Task: estimate the r²SCAN result for orthorhombic Ag2SO4 (Fddd).
Answer: dω/dP of the highest-frequency phonon 5.9 cm-1/GPa, Grueneisen coefficient of the highest-lying vibrational mode 0.35, γ<sub>min</sub> for phonon modes with ω ≥ 50 cm-1 -3.9 and K 64 GPa

Q: What does r²SCAN give for zinc orthosilicate-III (#62)?
A: The dω/dP of the highest-frequency phonon is 5.4 cm-1/GPa, the Grueneisen coefficient of the highest-lying vibrational mode is 0.45, the γ<sub>min</sub> for phonon modes with ω ≥ 50 cm-1 is -1.6 and the K is 87 GPa.